DFT results

We ran r²SCAN on ZrReSi (P-62m) (r2SCAN structure) and found that its Sharvin conductance per unit area through the (0001) plane is 0.279 ×10¹⁵ S/m², its Sharvin conductance per unit area through the (10-10) plane is 0.132 ×10¹⁵ S/m², its Sharvin conductance per unit area through the (11-20) plane is 0.139 ×10¹⁵ S/m² and its Sharvin conductance per unit area through the (10-11) plane is 0.262 ×10¹⁵ S/m².
When L12 Cu3Pd (Pm-3m, cubic) is calculated with TASK (remark: not checked against measurements), the Sharvin conductance per unit area through the (001) plane is 0.888 ×10¹⁵ S/m², the Sharvin conductance per unit area through the (110) plane is 0.960 ×10¹⁵ S/m², the Sharvin conductance per unit area through the (111) plane is 0.930 ×10¹⁵ S/m² and the orientation-averaged ballistic conductance per unit area is 0.928 ×10¹⁵ S/m².
When Be2Nb3 (P4/mbm, tetragonal) is calculated with r²SCAN (remark: not checked against measurements), the Sharvin conductance per unit area through the (001) plane is 0.897 ×10¹⁵ S/m², the Sharvin conductance per unit area through the (100) plane is 0.746 ×10¹⁵ S/m², the Sharvin conductance per unit area through the (110) plane is 0.691 ×10¹⁵ S/m², the Sharvin conductance per unit area through the (101) plane is 0.882 ×10¹⁵ S/m², the Sharvin conductance per unit area through the (111) plane is 0.859 ×10¹⁵ S/m² and the orientation-averaged ballistic conductance per unit area is 0.799 ×10¹⁵ S/m².
We ran LAK on LuNi4Sn (F-43m) (r2SCAN structure) and found that its Sharvin conductance per unit area through the (001) plane is 0.467 ×10¹⁵ S/m², its Sharvin conductance per unit area through the (110) plane is 0.495 ×10¹⁵ S/m² and its Sharvin conductance per unit area through the (111) plane is 0.505 ×10¹⁵ S/m².
When α-Ta2C (P-3m1) (r2SCAN structure) is calculated with LAK, the Sharvin conductance per unit area through the (0001) plane is 0.382 ×10¹⁵ S/m², the Sharvin conductance per unit area through the (10-10) plane is 0.344 ×10¹⁵ S/m², the Sharvin conductance per unit area through the (11-20) plane is 0.341 ×10¹⁵ S/m² and the Sharvin conductance per unit area through the (10-11) plane is 0.360 ×10¹⁵ S/m².
We ran GGA-PBEsol on NiSb3 (Im-3) (r2SCAN structure) and found that its Sharvin conductance per unit area through the (001) plane is 0.406 ×10¹⁵ S/m², its Sharvin conductance per unit area through the (110) plane is 0.439 ×10¹⁵ S/m² and its Sharvin conductance per unit area through the (111) plane is 0.450 ×10¹⁵ S/m².
When In2AgNa3 (Fd-3m, cubic) (r2SCAN-relaxed structure) is calculated with r²SCAN, the Sharvin conductance per unit area through the (001) plane is 0.225 ×10¹⁵ S/m², the Sharvin conductance per unit area through the (110) plane is 0.226 ×10¹⁵ S/m² and the Sharvin conductance per unit area through the (111) plane is 0.219 ×10¹⁵ S/m².
When Ni2Hf3Si3 (Cmcm, orthorhombic) (r2SCAN-relaxed structure, a < b < c) is calculated with LAK, the Sharvin conductance per unit area through the (111) plane is 0.350 ×10¹⁵ S/m².
We ran GGA-PBEsol on cubic Laves phase Pt2Ca (r2SCAN-relaxed structure) and found that its Sharvin conductance per unit area through the (001) plane is 0.678 ×10¹⁵ S/m², its Sharvin conductance per unit area through the (110) plane is 0.699 ×10¹⁵ S/m² and its Sharvin conductance per unit area through the (111) plane is 0.658 ×10¹⁵ S/m².
When PbCaLi (P-6m2, hexagonal) (r2SCAN-relaxed structure) is calculated with LAK, the Sharvin conductance per unit area through the (0001) plane is 0.190 ×10¹⁵ S/m², the Sharvin conductance per unit area through the (10-10) plane is 0.217 ×10¹⁵ S/m², the Sharvin conductance per unit area through the (11-20) plane is 0.223 ×10¹⁵ S/m² and the Sharvin conductance per unit area through the (10-11) plane is 0.218 ×10¹⁵ S/m².
When Pd4Sc5Si6 (Immm, orthorhombic) (r2SCAN-relaxed structure, a < b < c) is calculated with LAK, the Sharvin conductance per unit area through the (001) plane is 0.137 ×10¹⁵ S/m², the Sharvin conductance per unit area through the (100) plane is 0.276 ×10¹⁵ S/m², the Sharvin conductance per unit area through the (010) plane is 0.186 ×10¹⁵ S/m², the Sharvin conductance per unit area through the (110) plane is 0.262 ×10¹⁵ S/m², the Sharvin conductance per unit area through the (101) plane is 0.268 ×10¹⁵ S/m² and the Sharvin conductance per unit area through the (011) plane is 0.175 ×10¹⁵ S/m².
When Ag2ScAl (Fm-3m) is calculated with HSE (remark: not checked against measurements), the Sharvin conductance per unit area through the (001) plane is 0.483 ×10¹⁵ S/m², the Sharvin conductance per unit area through the (110) plane is 0.499 ×10¹⁵ S/m², the Sharvin conductance per unit area through the (111) plane is 0.532 ×10¹⁵ S/m² and the orientation-averaged ballistic conductance per unit area is 0.508 ×10¹⁵ S/m².
When Sn2Au7Cs4 (R-3m, rhombohedral) (r2SCAN-relaxed structure) is calculated with r²SCAN, the Sharvin conductance per unit area through the (0001) plane is 0.192 ×10¹⁵ S/m², the Sharvin conductance per unit area through the (10-10) plane is 0.129 ×10¹⁵ S/m², the Sharvin conductance per unit area through the (11-20) plane is 0.125 ×10¹⁵ S/m² and the Sharvin conductance per unit area through the (10-11) plane is 0.133 ×10¹⁵ S/m².
We ran r²SCAN on Pt3Ge2 (Cmcm) (r2SCAN structure, axes a < c < b) and found that its Sharvin conductance per unit area through the (111) plane is 0.679 ×10¹⁵ S/m².
We ran HSE on RhB (P63/mmc) (r2SCAN structure) and found that its Sharvin conductance per unit area through the (0001) plane is 0.469 ×10¹⁵ S/m², its Sharvin conductance per unit area through the (10-10) plane is 0.317 ×10¹⁵ S/m², its Sharvin conductance per unit area through the (11-20) plane is 0.324 ×10¹⁵ S/m² and its Sharvin conductance per unit area through the (10-11) plane is 0.390 ×10¹⁵ S/m².
We ran HSE on AgLi (I4_1/amd, tetragonal) (r2SCAN-relaxed structure) (remark: the lattice has imaginary phonons at 295 K in one or more functionals) and found that its Sharvin conductance per unit area through the (001) plane is 0.734 ×10¹⁵ S/m², its Sharvin conductance per unit area through the (100) plane is 0.686 ×10¹⁵ S/m², its Sharvin conductance per unit area through the (110) plane is 0.731 ×10¹⁵ S/m², its Sharvin conductance per unit area through the (101) plane is 0.718 ×10¹⁵ S/m² and its Sharvin conductance per unit area through the (111) plane is 0.702 ×10¹⁵ S/m².